{"formula": "MgCl2(10-14) slab", "case": "reaction Mg* + 2 Cl* + Hacac(g) → Mg vacancy + MgCl(acac)(g) + HCl(g) at a top Mg atom (originally bonded to 5 Cl), 1.56 nm² supercell", "xc": "ωB97M-V//r2SCAN+rVV10", "remark": "r2SCAN+rVV10 missed its lab check on which materials etch", "overall reaction energy, normalised to the number of atoms removed [eV]": 2.68}
{"formula": "molecular H2 trapped interstitially in an amorphous In/Ga/Zn oxide, In:Ga:Zn = 5:1:6", "xc": "r2SCAN", "remark": "a learned potential made the glass; not checked against measurements", "SD of min. single-hop barrier over void-adjacent sites (H2 → metal-bound H + OH, charge 0) [eV]": 0.25, "H2 migration barrier standard deviation (lowest single hop per site, over sites next to voids, defect charge 0) [eV]": 0.34}
{"formula": "1H-NbS2 monolayer, free-standing, with one top-side S point vacancy and one Sc atom", "xc": "r2SCAN+rVV10 on rev-vdW-DF2 geometries", "remark": "this method missed its lab check; noisy, as this method makes the sheet falsely magnetic; a site away from the opening is lower", "E_b at the lowest-energy site, relative to the free atom (positive = bound) [eV]": 6.34, "energy at the most stable site relative to an adatom on the pristine sheet [eV]": 0.35}
{"formula": "free pair of neutral fluorine and molybdenum atoms", "case": "lowest-lying state found, classical elastic scattering, repulsive part of the interaction, Mo initially at rest, vs. F lab kinetic energy", "xc": "scalar-relativistic r2SCAN", "remark": "not checked against measurements", "nuclear stopping cross-section ε_n at an incident energy of 120 eV [eV Å²]": 88.9, "nuclear stopping cross-section ε_n at an incident energy of 359 eV [eV Å²]": 162, "nuclear stopping cross-section ε_n at an incident energy of 1198 eV [eV Å²]": 281, "nuclear stopping cross-section ε_n at an incident energy of 3594 eV [eV Å²]": 385}
{"formula": "monoclinic ZrO2", "sg": "P21/c", "case": "interstitial F next to interstitial H, charge +1, spin 1/2, about C1 symmetry, nucleus: Zr with 7 O at 2.07 to 2.24 Å, 2.19 Å from the atom with the most spin", "xc": "r2SCAN on HSE06 geometries", "remark": "the isotropic part is numerically unsure by about 3 MHz; the isotropic part lacks core polarization; in a test radical the isotropic part was over 25% off the all-electron value", "isotropic component of the ⁹¹Zr hyperfine tensor [MHz]": 10.4}
{"formula": "NiF2(110) slab", "case": "reaction Ni* + 2 F* + Hhfac(g) → Ni vacancy + NiF(hfac)(g) + HF(g) at a top Ni atom (originally bonded to 5 F), 1.20 nm² supercell", "xc": "RPBE//r2SCAN+rVV10", "remark": "r2SCAN+rVV10 missed its lab check on which materials etch", "overall reaction energy, normalised to the number of atoms removed [eV]": 2.20}
{"formula": "amorphous InGaZnO4 (cooled at 270 K/ps)", "case": "Ga atom (bonded to 4 O at 1.81 to 1.89 Å), defect-free, quenched sample 8", "xc": "r2SCAN", "remark": "such values missed their lab check; a learned potential made the glass", "C_Q(⁷¹Ga) [MHz]": 14.4, "EFG asymmetry parameter η": 0.51}
{"formula": "one Ti atom on suspended single-layer 1T-PtSe2 with a closest-spaced pair of V_Se, one per face", "xc": "HSE06+rVV10 on r2SCAN+rVV10 geometries", "remark": "not checked against measurements; may not be converged; a trap on the path costs more to leave", "energy barrier for passing through the monolayer from the landing site [eV]": 0.45}
{"formula": "amorphous SiO2 with 4.1 OH per 100 Å² of surface", "case": "HfCl4 adsorbed, surface cell area 1.45 nm²", "xc": "rev-vdW-DF2//r2SCAN+rVV10", "remark": "not checked against measurements; one patch of a glass that a learned potential made; the slab has a lower form", "energy change on adsorption of the intact molecule (negative if bound) [eV]": -1.03}
{"formula": "otherwise clean Si(001)-2×1 with one Ge atom at the nearest like top-layer site not bonded to the site", "case": "reaction SiH3* → SiH2* + H* (decomposition of an adsorbed fragment; the group's H moves to a surface Si atom that is three or more bonds from its site, and its Si atom bonds to a surface Ge atom that is two bonds from its site) at the two atoms of one dimer (Si-SiH3 and Si-H), 2.36 nm² supercell", "xc": "transition-state theory on RPBE//r2SCAN+rVV10", "remark": "r2SCAN+rVV10 missed its lab check on barriers; a spin crossing wasn't calculated; a structure isn't fully relaxed", "log10 of the rate coefficient for crossing the barrier, in s⁻¹, at 400 °C": 4.6, "log10 of the rate coefficient for crossing the barrier, in s⁻¹, at 600 °C": 6.5, "log10 of the rate coefficient for crossing the barrier, in s⁻¹, at 800 °C": 7.6, "log10 of the rate coefficient for crossing the barrier, in s⁻¹, at 1000 °C": 8.4}
{"formula": "cobalt disilicide(553) slab", "case": "fluorite structure, unreconstructed, vicinal to (111), terraces terminated by a complete Si-Co-Si trilayer, third most stable edge termination in PBEsol at mid-range chemical potentials, lowest-coordinated atom 4-fold Co, Si deficit of 1 per period relative to bulk plus terraces", "xc": "LDA on rescaled PBEsol geometries", "remark": "not checked against measurements", "work function φ [eV]": 4.99}
{"formula": "pristine p(2×2)-reconstructed Si(100) with buckled dimers", "case": "surface Si atom (bonded to 3 Si, and to N of the adsorbate; 0.4 Å below the adsorbate-free surface's top heavy atom) beside intact adsorbed aniline, adsorbed at an areal density of 0.85/nm²", "xc": "r2SCAN+rVV10", "Si-Si bond length (min) [Å]": 2.35, "longest Si–Si bond length [Å]": 2.40, "bond length between surface Si and adsorbate N [Å]": 2.08}